Computed values

With PBE+D3(BJ), we obtain for hexagonal Al3B3N3Sb2P (P-62m) (remark: doubtful: the cell and its end members may not have kept one structure) a ΔH_mix relative to AlBNP (P-6m2) and AlBNSb (P-6m2) of -48.00 meV/atom.